DFT results

monoclinic TiZrSe4 (P2/m), Re_Ti defect, site fraction 1/4 | r2SCAN meta-GGA | density of states within about 0.4 eV of the Fermi level 0.174 states/eV per atom | spin polarisation near the Fermi level -5.58 % | net spin moment of the cell 2.96 μB | largest spin moment on one atom 1.856 μB
tetragonal In3AuTi4 (P4/mmm) | HSE06 hybrid DFT | density of states within about 0.4 eV of the Fermi level 0.618 states/eV per atom
monoclinic Al2Sr3As4 (C2/c), Ti_Al defect, site fraction 1/8 | DFT (PBEsol) | net spin moment of the cell 1 μB | largest spin moment on one atom 0.545 μB
tetragonal Ta2Se (P4/nmm), Ir_Ta defect (13-fold site), site fraction 1/16 | r²SCAN+D3(BJ) | lattice constant a 3.352 Å | lattice constant c 10.07 Å | mean distance from the doped site to its 13 nearest neighbours 2.975 Å | change in volume per atom 0.949 %
orthorhombic PbCa2(100) surface (Pnma), 7.4 Å thick layer | vdW-DF2 | ionization energy 3.23 eV
Sr2MgRhO6 (I4/m), (100) surface, 11.0 Å film | r2SCAN meta-GGA (remark: not the ground state) | net magnetic moment 0.20 μB/atom
rhombohedral LiF2H (R-3m), S_F defect, site fraction 1/16 | DFT-LDA | net spin moment of the cell 1 μB | largest spin moment on one atom 0.769 μB
monoclinic SnAg5Se6 (C2/m) | DFT-LDA (remark: doubtful: it includes the strain energy of another functional's geometry) | formation energy -0.09 eV/atom